a single Mo adatom on Cu(111) with a quarter monolayer of I by r2SCAN+rVV10 (remark: this method missed its lab check on metal adatoms; the adatom is only metastable, as it can enter the surface; the adatom is metastable, as it's lower once it enters or rearranges the surface; the added element's arrangement is assumed) → adsorption energy referenced to the isolated gas-phase atom (negative if bound) -3.449 eV